formula & space group & system & functional & remark & result \\
\hline
CdSe$_{4}$TeZn$_{4}$ & Imm2 & - & Stillinger-Weber (force field) & - & G$_{VRH}$ 28.01 GPa; polycrystalline Young's modulus (Hill) 73.51 GPa; VRH Poisson's ratio 0.312; polycrystalline P-wave velocity 4.331 km/s; isotropic aggregate V$_{S}$ 2.263 km/s; elastic Debye temperature θ$_{D}$ 258.4 K \\
AuPSr & Pmmm & neutral strontium-site vacancy (next to 4 Au and 8 P), 24-atom supercell, referenced to the pure elements & WC & doubtful: it includes the strain energy of another functional's geometry & defect formation enthalpy ΔH$_{f}$ 4.08 eV \\